Within HSE06 hybrid DFT, polar orthorhombic (Pca21) Hf0.5Zr0.5O2 with Al on 6.25% of the cation sites, Y on 6.25% of the cation sites and compensating vacancies on 3.12% of the O sites (stress-free, one quasi-random Hf14Zr14Al2Y2O62 cell) is found to have a mean static permittivity (at fixed strain) of 28.4, a static permittivity along the long axis a (at fixed strain) of 20.2, a static permittivity along b (at fixed strain) of 27.2 and a static permittivity along the polar axis c (at fixed strain) of 37.8.
the tetragonal polymorph of Hf0.25Zr0.75O2 (P42/nmc) with cerium replacing 3.12% of the host cations (stress-free, Zr24Hf7CeO64 SQS supercell, one configuration) was studied in r2SCAN meta-GGA (remark: the same calculation in r2SCAN+rVV10 missed its lab check), where its mean static permittivity (at fixed strain) equals 65.0, its lowest principal static permittivity (at fixed strain) equals 18.5, its middle principal static permittivity (at fixed strain) equals 85.2 and its highest principal static permittivity (at fixed strain) equals 91.3.
SrTiO3 (perovskite, 4 f.u. cell, 1 Ba in place of Sr) ((001) film at 0% biaxial strain, space group Pm, pseudocubic axes a ≤ b, single domain at 0 K and fixed strain) was studied in DFT (PBEsol) (remark: the same calculation in r2SCAN+rVV10 missed its lab check; functionals disagree over twofold along one direction; for one orientation of the dopants; the cell is polar, so this may be a frozen ferroelectric's response; omits the quantum motion that keeps real SrTiO3 non-polar), where its mean static permittivity equals 187, its static permittivity normal to the film equals 210, its static permittivity along a equals 176, its static permittivity along b equals 176 and its static permittivity along c equals 210.
Within r²SCAN+rVV10, tetragonal (P42/nmc) Hf0.5Zr0.5O2 with Gd on 6.25% of the cation sites and compensating vacancies on 1.56% of the O sites (clamped to the polar phase's (111) plane at -2% biaxial strain, in its own lowest orientation, one quasi-random Hf15Zr15Gd2O63 cell) (remark: this method missed its lab check; the tetragonal cell is distorted, and is tetragonal only on average) is found to have a mean static permittivity (at fixed strain) of 28.4, a static permittivity normal to the film (at fixed strain, with its fourfold axis at about 55° to the film's normal) of 31.0, a lowest principal static permittivity (at fixed strain) of 19.9, a middle principal static permittivity (at fixed strain) of 32.5 and a highest principal static permittivity (at fixed strain) of 33.0.